Computed values

We ran HSE06 hybrid DFT on SrCl2 (strontium chloride) in P42/mnm (in the unit cell of CaCl2) and found that its calculated bandgap is 7.1 eV. Measurements on unstrained SrCl2 (Fm-3m) find a band gap of 7.5 eV.
When Mg3NP in Pm-3m is calculated with DSH, the calculated bandgap is 2.7 eV.